Calculated properties

1. amorphous In2O3, In atom (neighbours O at 2.12, 2.18, 2.29, 2.31 and 2.63 Å; H at 1.72 Å; nearest metal In at 3.38 Å; 1.72 Å from the defect) at interstitial H (charge -1; as H on metal; nearest metals In at 1.7 Å, In at 3.1 Å, In at 3.1 Å, In at 3.2 Å and In at 3.5 Å): HSE06 ΔSCF on r²SCAN geometries (remark: not checked against measurements; a learned potential made the glass; usually not the lowest form at this charge; includes a lasting rearrangement of the glass; without the cell's charged background, about 0.2 eV higher per unit of positive charge) In 3d XPS binding energy shift vs. the mean over In atoms in the defect-free film -0.07 eV
2. a-InZnO (In:Zn = 1:5), In atom (with a share of the trapped electrons; neighbours O at 2.18, 2.22 and 2.24 Å; H at 2.45 Å; nearest metal Zn at 2.98 Å; 1.72 Å from the defect) at an O vacancy holding one H (charge -1; as H on metal; the missing O was bonded to 2 In and 1 Zn; nearest metals In at 1.7 Å, Zn at 1.8 Å, In at 2.6 Å, Zn at 2.8 Å and In at 3.0 Å): HSE06 ΔSCF on r²SCAN geometries (remark: not checked against measurements; a learned potential made the glass; it may ionize in a larger cell; metals trap two of the electrons, and in HSE06 such forms are almost never as stable as charge +1; without the cell's charged background, about 0.2 eV higher per unit of positive charge) In 3d XPS binding energy shift vs. the mean over In atoms in the defect-free film -0.62 eV
3. a-InGaO (In:Ga = 3:1), In atom (with a share of the trapped electrons; neighbours O at 2.06, 2.10, 2.24 and 2.32 Å; nearest metal In at 2.66 Å; 5.21 Å from the defect) at interstitial H (charge -1; as a hydroxyl; nearest metals In at 2.5 Å, In at 2.5 Å, In at 2.8 Å, In at 3.0 Å and In at 3.3 Å): LAK ΔSCF on r²SCAN geometries (remark: not checked against measurements; a learned potential made the glass; it may ionize in a larger cell; metals trap two of the electrons, and in HSE06 such forms are almost never as stable as charge +1; includes a lasting rearrangement of the glass; without the cell's charged background, about 0.2 eV higher per unit of positive charge) In 3d XPS binding energy shift vs. the mean over In atoms in the defect-free film -0.41 eV
4. amorphous phase of In-Ga-Zn-O with 4:2:3 cation stoichiometry, In atom (with a share of the trapped electrons; neighbours O at 2.13, 2.20, 2.20 and 2.52 Å; nearest metal In at 2.96 Å; 4.1 Å from the defect) at an O vacancy holding one H (charge -1; as H on metal; the missing O was bonded to 1 In, 1 Ga and 1 Zn; nearest metals Ga at 1.8 Å, Zn at 2.5 Å, In at 2.6 Å, Zn at 3.0 Å and In at 3.5 Å): r²SCAN ΔSCF (remark: not checked against measurements; a learned potential made the glass; it may ionize in a larger cell; metals trap two of the electrons, and in HSE06 such forms are almost never as stable as charge +1; without the cell's charged background, about 0.2 eV higher per unit of positive charge) In 3d XPS binding energy shift vs. the mean over In atoms in the defect-free film -0.61 eV
5. a-InZnO (In:Zn = 1:3), In atom (with a share of the trapped electrons; neighbours O at 2.15, 2.15, 2.23 and 2.34 Å; nearest metal Zn at 2.70 Å; 2.08 Å from the defect) at an O vacancy (charge 0; the missing O was bonded to 2 In and 1 Zn; nearest metals Zn at 1.2 Å, In at 1.9 Å, In at 2.1 Å, Zn at 3.2 Å and Zn at 3.4 Å): HSE06 ΔSCF on r²SCAN geometries (remark: not checked against measurements; a learned potential made the glass) In 3d XPS binding energy shift vs. the mean over In atoms in the defect-free film -0.22 eV
6. a-InZnO (In:Zn = 2:1), In atom (neighbours O at 2.08, 2.11, 2.14, 2.29, 2.38 and 2.53 Å; nearest metal In at 3.15 Å; 2.24 Å from the defect) at an O vacancy (charge +2; the missing O was bonded to 3 In; nearest metals In at 2.0 Å, In at 2.0 Å, In at 2.2 Å, In at 3.4 Å and In at 3.4 Å): HSE06 ΔSCF on r²SCAN geometries (remark: not checked against measurements; a learned potential made the glass; without the cell's charged background, about 0.2 eV higher per unit of positive charge) In 3d XPS binding energy shift vs. the mean over In atoms in the defect-free film -0.11 eV
7. a-InGaO (In:Ga = 2:1), In atom (with a share of the trapped electrons; neighbours O at 2.05, 2.25 and 2.35 Å; H at 2.23 Å; nearest metal In at 2.91 Å; 1.71 Å from the defect) at an O vacancy with one H 2.6 Å away (charge -1; as H on metal; the missing O was bonded to 3 In and 1 Ga; the metals nearest to the vacant site are In at 1.7 Å, Ga at 2.2 Å, In at 2.2 Å, Ga at 2.5 Å and Ga at 3.5 Å): r²SCAN ΔSCF (remark: not checked against measurements; a learned potential made the glass; metals trap two of the electrons, and in HSE06 such forms are almost never as stable as charge +1; without the cell's charged background, about 0.2 eV higher per unit of positive charge) In 3d XPS binding energy shift vs. the mean over In atoms in the defect-free film -0.12 eV
8. amorphous In-Ga oxide (In:Ga = 1:1), In atom (neighbours O at 2.05, 2.10, 2.18, 2.25 and 2.30 Å; nearest metal Ga at 3.29 Å; 3.49 Å from the defect) at an O vacancy (charge +2; the missing O was bonded to 3 Ga; nearest metals Ga at 2.2 Å, Ga at 2.2 Å, Ga at 2.8 Å, Ga at 2.9 Å and Ga at 3.5 Å): HSE06 ΔSCF on r²SCAN geometries (remark: not checked against measurements; a learned potential made the glass; without the cell's charged background, about 0.2 eV higher per unit of positive charge) In 3d XPS binding energy shift vs. the mean over In atoms in the defect-free film 0.50 eV
9. amorphous phase of In-Ga-Zn-O with 2:3:1 cation stoichiometry, In atom (with a share of the trapped electrons; neighbours O at 2.12, 2.18, 2.25 and 2.54 Å; nearest metal Zn at 3.33 Å; 2.82 Å from the defect) at interstitial H (charge -1; as a hydroxyl; nearest metals Ga at 2.3 Å, In at 2.7 Å, In at 2.8 Å, In at 3.1 Å and Ga at 3.2 Å): LAK ΔSCF on r²SCAN geometries (remark: not checked against measurements; a learned potential made the glass; it may ionize in a larger cell; metals trap two of the electrons, and in HSE06 such forms are almost never as stable as charge +1; without the cell's charged background, about 0.2 eV higher per unit of positive charge) In 3d XPS binding energy shift vs. the mean over In atoms in the defect-free film -1.37 eV
10. amorphous phase of In-Ga-Zn-O with 2:1:3 cation stoichiometry, In atom (with a share of the trapped electrons; neighbours O at 2.20, 2.23, 2.26 and 2.45 Å; nearest metal Zn at 2.65 Å; 3.23 Å from the defect) at interstitial H (charge -1; as a hydroxyl; nearest metals Zn at 2.5 Å, Zn at 2.6 Å, In at 2.8 Å, Ga at 3.0 Å and In at 3.2 Å): HSE06 ΔSCF on r²SCAN geometries (remark: not checked against measurements; a learned potential made the glass; it may ionize in a larger cell; metals trap two of the electrons, and in HSE06 such forms are almost never as stable as charge +1; includes a lasting rearrangement of the glass; without the cell's charged background, about 0.2 eV higher per unit of positive charge) In 3d XPS binding energy shift vs. the mean over In atoms in the defect-free film -0.75 eV
11. a-InGaO (In:Ga = 1:5), In atom (with a share of the trapped electrons; neighbours O at 2.10, 2.19, 2.23 and 2.28 Å; nearest metal Ga at 2.62 Å; 4.56 Å from the defect) at interstitial H (charge -1; as a hydroxyl; nearest metals Ga at 2.5 Å, Ga at 2.5 Å, Ga at 2.6 Å, Ga at 2.6 Å and Ga at 3.0 Å): HSE06 ΔSCF on r²SCAN geometries (remark: not checked against measurements; a learned potential made the glass; metals trap two of the electrons, and in HSE06 such forms are almost never as stable as charge +1; without the cell's charged background, about 0.2 eV higher per unit of positive charge) In 3d XPS binding energy shift vs. the mean over In atoms in the defect-free film -0.83 eV
12. amorphous phase of In-Ga-Zn-O with 4:1:1 cation stoichiometry, In atom (with a share of the trapped electrons; neighbours O at 2.12, 2.20, 2.28 and 2.36 Å; nearest metal In at 3.16 Å; 1.87 Å from the defect) at an O vacancy holding one H (charge -1; as H on metal; the missing O was bonded to 4 In; nearest metals In at 1.9 Å, In at 1.9 Å, In at 2.2 Å, In at 2.7 Å and In at 3.9 Å): HSE06 ΔSCF on r²SCAN geometries (remark: not checked against measurements; a learned potential made the glass; it may ionize in a larger cell; metals trap two of the electrons, and in HSE06 such forms are almost never as stable as charge +1; without the cell's charged background, about 0.2 eV higher per unit of positive charge) In 3d XPS binding energy shift vs. the mean over In atoms in the defect-free film -0.65 eV